Crystal & Symmetry & Case & Method & Remark & Result \\
\hline
gaseous In(OEt) & - & name: ethoxoindium & ωB97M-V//ωB97X-D3(BJ) & - & O 2p weight in the hole orbital created by vertical ionization 51 %; In 5s weight in the hole orbital created by vertical ionization 24 %; In 5p weight in the hole orbital created by vertical ionization 10 %; C 2p weight in the hole orbital created by vertical ionization 8 %; RMS radius of the vertically ionized orbital 2.0 Å \\
the reaction Al(N(CH3)2)3* → Al(N(CH3)2)2* + N(CH3)2* on Al/Sc-terminated Al3Sc(111) & - & - & harmonic transition-state theory on rev-vdW-DF2 & this method missed its lab check on barriers & log10 k$_{f}$(200 °C) in s⁻¹ 7.8; log10 k$_{f}$(300 °C) in s⁻¹ 8.6; log10 k$_{f}$(400 °C) in s⁻¹ 9.3; log10 of the site-normalized backward rate constant in s⁻¹ at unit coverages, 300 °C 7.9; reactive sticking coefficient at 300 °C (log10) 0.0 \\
solid Sn(C4H9)2(C4H6S2) (C4H9 has SMILES [CH2-]CCC, C4H6S2 has SMILES CC([S-])=C(C)[S-]) & - & molecular crystal, SG P$\bar{1}$, 4 f.u./primitive cell & r2SCAN+rVV10//rev-vdW-DF2 & the same calculation in rev-vdW-DF2 missed its lab check on differences between like compounds & sublimation energy at 0 K without ZPE 138.5 kJ/mol; approximate solid-to-gas enthalpy change at 298 K (static energy change − 2RT) 133.6 kJ/mol \\
zinc-blende GeSi & F-43m & interstitial H, ordered model, charge -1, no free-carrier scattering & r2SCAN + T-matrix and Boltzmann transport & this method missed its lab check on dopants that give free carriers; the real, disordered material conducts heat much less well & κ$_{ph}$ (T = 300 K, n$_{def}$ = 1 × 10¹⁷ cm⁻³) 128 W/(m K); κ$_{lat}$(300 K) at a defect concentration of 1×10¹⁸ cm⁻³ 127 W/(m K); lattice thermal conductivity κ$_{l}$ (300 K, 1e19 defects/cm³) 119 W/(m K); phonon thermal conductivity at 300 K and a defect density of 1 × 10²⁰ cm⁻³ 81.5 W/(m K); phonon thermal conductivity at 300 K and a defect density of 1 × 10²¹ cm⁻³ 34.7 W/(m K) \\
thermal ALD of Ru on Ru(0001) from Ru(acac)3, then chd & - & doses: 10 Pa for 2 s then 100 Pa for 10 s, with 5 s purges, acac: acetylacetonate, chd: 1,3-cyclohexadiene & a mean-field microkinetic model on RPBE//rev-vdW-DF2 (worse than guessing on published processes) & this model missed its lab check; the model has no sink for the precursor's carbon, so any that stays limits growth; no growth of Ru; that may be false, as this functional puts deposition too far uphill & net areal density of Ru atoms added per cycle at 100 °C 0.00 atoms/nm² \\
AlMe2Cl adsorbed on chlorinated rutile TiO2(110), with 2.6 terminal Cl and 2.6 bridging Cl per nm² & - & molecular adsorption, coverage 0.87 nm⁻² & HSE06-D3//r2SCAN+rVV10 & not checked against measurements; depends on the slab's thickness; at best metastable, as a reacted form is lower in r2SCAN+rVV10 & adsorption energy with respect to 1/2 (AlMe2Cl)2(g) -1.14 eV \\
bare monoclinic WO$_{3}$(001) substrate & - & ordered monolayer of the alcohol C4H10O (R-OH → RO* + H*, R = butyl, H* on a surface anion), molecular coverage 1.84 nm⁻², 1 per periodic cell & r2SCAN+rVV10 on rev-vdW-DF2 geometries & this kind of calculation missed its lab check; such changes were mostly too negative; protons moved, so the layer isn't quite the equation's product & work function shift relative to the uncoated surface, from the vacuum potential step in the absence of band bending -1.28 eV \\
one Rh atom on free-standing monolayer h-BN with a single B vacancy & - & - & RPBE on r2SCAN+rVV10 geometries & not checked against measurements; leaving the opening costs more & through-plane migration barrier across the sheet from the landing site 2.64 eV \\
second intermediate in the aqueous cleavage of the Ge-Si bond of GeH3-SiH3 (a cluster model of SiGe) by F⁻ & - & 3 further explicit waters, etchant at 1 mol/L, direct path with no adduct; at this point: with the bond broken and a new group on the center & B3LYP-D4/C-PCM & - & r(Ge–Si_leaving) 4.537 Å \\
low-density amorphous InGaZnO$_{4}$ (4.75 g/cm³) & - & O atom (bonded to 2 In, 1 Ga and 1 Zn; 3.03 Å from the defect) at an O vacancy holding one H (charge -1; as H on metal; the missing O was bonded to 2 In and 1 Ga; nearest metals Ga at 1.9 Å, In at 2.0 Å, In at 2.2 Å, Zn at 3.3 Å and Zn at 3.4 Å) & HSE06 on r2SCAN geometries & such values missed their lab check; a learned potential made the glass; the structure isn't a minimum in HSE06; metals trap two of the electrons, and in HSE06 such forms are almost never as stable as charge +1 & ¹⁷O NMR quadrupolar coupling parameter C_Q -2.05 MHz \\
CoCl$_{2}$(10$\bar{1}$4) surface & - & reaction Co(CH3)2* → Co vacancy + Co(CH3)2(g) at a top Co atom (originally bonded to 5 Cl), 1.49 nm² supercell & HSE06-D3(BJ)//r2SCAN+rVV10 & not checked against measurements; its electronic state is in doubt & E$_{des}$(etch product) 1.42 eV \\
bare TiN(100) & - & tricarbonyl(1,3-cyclohexadiene)ruthenium adsorbed on a full inhibitor layer of butanethiol (bound by BuSH → C4H9S* + ½ H2; 5.6 per nm²), 1.78 nm² cell & transition-state theory on optB88-vdW//r2SCAN+rVV10 & not checked against measurements; its electronic state is in doubt; the reference layer relaxed to a lower form; with estimated vibrations & 150 °C rate constant for desorption as the intact molecule, as log10(k/s⁻¹) 12.9 \\